Computed values

1. zincblende GeSi (space group F$\bar{4}$3m), point defect Fe$_{\mathrm{Si}}$, an ordered alloy, charge 0, spin 2, about C3v symmetry, nucleus: Ge with 4 Si at 2.39 to 2.40 Å, 6.06 Å from the atom with the most spin, mean of 6 alike: HSE (remark: the isotropic part lacks core polarization) ⁷³Ge A-tensor principal component with the smallest absolute value -1.09 MHz, ⁷³Ge A-tensor principal component (second largest in magnitude) -1.15 MHz, ⁷³Ge A-tensor eigenvalue of largest magnitude -1.84 MHz
2. diamond-cubic germanium, (Ga$_{\mathrm{Ge}}$–V$_{\mathrm{Ge}}$) defect complex, at the measured lattice, charge -2, spin 1/2, about Cs symmetry, nucleus: Ge with 4 Ge at 2.45 to 2.47 Å, 4.3 Å from the atom with the most spin, mean of 2 alike: HSE (remark: probably depends on the cell's size; sensitive to the k-mesh; the isotropic part lacks core polarization) ⁷³Ge A-tensor principal component with the smallest absolute value -4.81 MHz, ⁷³Ge A-tensor principal component (second largest in magnitude) -5.06 MHz, ⁷³Ge A-tensor eigenvalue of largest magnitude -11.3 MHz